Task: estimate the HSE06 result for a random alloy of AlSb0.364P0.636 [F-43m].
Answer: calculated electronic band gap 1.53 eV

Q: What does HSE06 give for the random-alloy phase of (NixFe1−x)2GeO4 (x = 0.75) [Fd-3m]?
A: The calculated electronic band gap is 2.04 eV.